DFT results

crystal & space group & theory & remark & result & lab value \\
\hline
U$_3$ScSb$_5$ (uranium scandium antimonide) & No. 193 & r2SCAN+rVV10 & the magnetic order is undecided & maximum atomic magnetic moment μ$_{max}$ 2.49 μB; μ_0M_s 0.38 T; Fermi-level spin polarization magnitude 54 %; energy of the lowest non-ferromagnetic order relative to the ferromagnetic state 0.0 meV per magnetic atom & - \\
NiMnO$_3$ (nickel manganese oxide) & No. 161 & r2SCAN+U & - & maximum atomic magnetic moment μ$_{max}$ 2.62 μB; μ_0M_s 0.25 T; energy of the lowest non-ferromagnetic order relative to the ferromagnetic state -33 meV per magnetic atom & NiMnO3 (R-3): ordered moment 2.2 μB (for Mn, neutron diffraction); NiMnO3 (ilmenite, R-3): saturation magnetisation 0.126 T (298 K) \\
TcVBr$_4$Cl$_2$ & No. 5 & r2SCAN+U & - & maximum atomic magnetic moment μ$_{max}$ 2.39 μB; μ_0M_s 0.00 T; energy of the lowest non-ferromagnetic order relative to the ferromagnetic state -33 meV per magnetic atom & - \\
Co$_3$VSe$_4$ (cobalt vanadium selenide) & No. 160 & DFT (r2SCAN) & - & maximum atomic magnetic moment μ$_{max}$ 1.80 μB; μ_0M_s 0.00 T; energy of the lowest non-ferromagnetic order relative to the ferromagnetic state -16.8 meV per magnetic atom & - \\